| Compound | Space group | Case | Functional | Result |
|---|---|---|---|---|
| CuRa2O3 | Cmcm, No. 63 | - | r2SCAN+U | theoretical height of the onset of absorption above the band gap 0.08 eV; birefringence at 589 nm 0.139; refractive index at 589 nm 2.08 |
| Gd2Ni2O7 | Fd-3m | gap: HSE06, wavelength: 589, thickness: 500 | an independent-particle absorption spectrum (r2SCAN, shifted to HSE06's gap) | theoretical height of the onset of absorption above the band gap 0.07 eV; refractive index at 589 nm 4.25; birefringence at 589 nm 0.021 |
| MgH2Te2 | P-3m1 | - | an independent-particle absorption spectrum (r2SCAN+rVV10, shifted to HSE06's gap) | theoretical height of the onset of absorption above the band gap 0.20 eV; birefringence at 589 nm 0.035; refractive index at 589 nm 2.42 |
| W5Si3Te3Se7S6 | Pm | gap: HSE06, wavelength: 589, thickness: 500 | an independent-particle absorption spectrum (r2SCAN+rVV10, shifted to HSE06's gap) | theoretical height of the onset of absorption above the band gap 0.01 eV; refractive index at 589 nm 3.34; birefringence at 589 nm 1.022 |
| Sr2AgO3 | Cmcm | - | an independent-particle absorption spectrum (r2SCAN, shifted to HSE06's gap) | theoretical height of the onset of absorption above the band gap 0.04 eV; birefringence at 589 nm 2.426; refractive index at 589 nm 3.81 |
| TaLiCs2O4 | Pca2_1, No. 29 | gap: HSE06, wavelength: 470, thickness: 500 | an independent-particle absorption spectrum (r2SCAN, shifted to HSE06's gap) | theoretical height of the onset of absorption above the band gap 0.62 eV; refractive index at 470 nm 1.81; birefringence at 470 nm 0.002 |
| TiRb2As2 | Ibam, No. 72 | gap: own, wavelength: 589, thickness: 500 | an independent-particle absorption spectrum (r2SCAN, shifted to r2SCAN+rVV10's gap) | theoretical height of the onset of absorption above the band gap 0.08 eV; refractive index at 589 nm 2.66; birefringence at 589 nm 0.764 |
| BiLaO4 | C2/c, No. 15 | - | an independent-particle absorption spectrum (r2SCAN, shifted to HSE06's gap) | theoretical height of the onset of absorption above the band gap 0.16 eV |
| γ-InSe | R3m | - | an independent-particle absorption spectrum (r2SCAN+rVV10, shifted to HSE06's gap) | theoretical height of the onset of absorption above the band gap 0.10 eV; birefringence at 589 nm 0.102; refractive index at 589 nm 3.00 |
| Li2Sr5Ca10Si4S18 | P3m1 | - | an independent-particle absorption spectrum (r2SCAN+rVV10, shifted to HSE06's gap) | theoretical height of the onset of absorption above the band gap 0.26 eV; birefringence at 589 nm 0.061; refractive index at 589 nm 2.37 |
| K3As4OBr2Cl4F7 | P1, No. 1 | gap: HSE06, wavelength: 589, thickness: 500 | an independent-particle absorption spectrum (r2SCAN, shifted to HSE06's gap) | theoretical height of the onset of absorption above the band gap 0.01 eV; refractive index at 589 nm 1.68; birefringence at 589 nm 0.347 |
| LiSiSe | P-3m1 | - | an independent-particle absorption spectrum (r2SCAN, shifted to HSE06's gap) | theoretical height of the onset of absorption above the band gap 0.04 eV; birefringence at 589 nm 0.052; refractive index at 589 nm 2.95 |
| SiP4SeCl2 | P21/c | - | an independent-particle absorption spectrum (r2SCAN, shifted to HSE06's gap) | theoretical height of the onset of absorption above the band gap 0.00 eV; birefringence at 589 nm 0.434; refractive index at 589 nm 2.34 |
| V2Ti2BeMgO8 | P2_1, No. 4 | - | r2SCAN+U | theoretical height of the onset of absorption above the band gap 0.00 eV; birefringence at 589 nm 0.645; refractive index at 589 nm 2.12 |
| Pb3LaTiNb3O14 | P1 | - | an independent-particle absorption spectrum (r2SCAN, shifted to HSE06's gap) | theoretical height of the onset of absorption above the band gap 0.22 eV; birefringence at 589 nm 0.132; refractive index at 589 nm 2.51 |
| ZnPtW2S8 | P42/mcm | - | an independent-particle absorption spectrum (r2SCAN, shifted to HSE06's gap) | theoretical height of the onset of absorption above the band gap 0.72 eV; birefringence at 589 nm 0.478; refractive index at 589 nm 2.73 |